{"formula": "Ir₄Mo₂NbTaSi₄", "sg": "Pm", "case": "-2.4% biaxial strain in the (001) plane", "xc": "GGA-PBEsol", "density of states within about 0.4 eV of the Fermi level [states/eV per atom]": 0.527, "largest spin moment on one atom [μB]": 0.005, "mean in-plane stress, positive in tension [GPa]": -11.87}